Y3MgPt4Sb4 (P-43m) was studied in TPSS (remark: doubtful: it includes the strain energy of another functional's geometry), where its formation energy equals -1.02 eV/atom.
Within HISS, PbZn3Se3Te (Pmm2) is found to have a computed band gap of 1.64 eV.
MgO2 (Pa-3) was studied in DFT (r2SCAN), where its volume equals 9.4 Å³/atom.
Within DFT (LDA), AgCuCdSnSeS3 (P1) is found to have a volume of 22.4 Å³/atom.
ordered Co2Si0.5Ge0.5 (#123) was studied in DFT (PBEsol), where its density equals 7.591 g/cm³, its mean distance to the nearest neighbour equals 2.267 Å, its mean distance from Si to its 8 nearest neighbours equals 2.257 Å and its mean distance from Ge to its 8 nearest neighbours equals 2.317 Å.
Within hybrid DFT (HSE06), InAlPAs (R3m) (+0.5% biaxial strain in the (0001) plane) is found to have a computed band gap of 2.03 eV.
Within optB88-vdW, ordered Zr0.5Ti1.5Ge (#107) is found to have a volume of 17.4 Å³/atom.
Within r2SCAN+rVV10, NiAu2In (P4/mmm) (on the lattice of PdAu2In) is found to have a magnetic moment of 0.07 μB/atom.
TiCo4Au (#216) was studied in TM (remark: doubtful: it includes the strain energy of another functional's geometry), where its formation energy equals -0.15 eV/atom.
Within SevenNet-l3i5 (machine-learned potential), V2CGe (P63/mmc) is found to have a volume of 12.0 Å³/atom.
Cd2Zn4TeSSe4 (#1) was studied in DFT (r2SCAN), where its hole mass (harmonic mean over directions) equals 0.290 m_e, its shear modulus (Hill average) equals 23.84 GPa, its Young's modulus (Hill average) equals 63.00 GPa, its highest zone-centre vibration of the computed cell equals 282.8 cm⁻¹, its energy of mixing from CdZn2SSe2 and CdZn2TeSe2 in the Cm structure equals 7.198 meV/atom and its Poisson's ratio (Hill average) equals 0.321.
CmPd2 (Fd-3m) was studied in DFT (r2SCAN) (remark: not the ground state), where its bulk modulus equals 128 GPa.
Within PET-MAD-S 1.6 (machine-learned potential), Cd3Mg2S4Te (R3m) is found to have a volume of 26.2 Å³/atom.
Within hybrid DFT (HSE06), Hf2AlB6 (#191) is found to have a volume of 9.4 Å³/atom.
InGa2S2Se (#8) was studied in DFT (LDA), where its electron effective mass equals 0.26 m_e.
RbNaMgO2 (C2/c) (+3% biaxial strain in the (001) plane, other dimensions held) was studied in GW (G0W0 from HSE06), where its computed smallest direct gap equals 5.103 eV.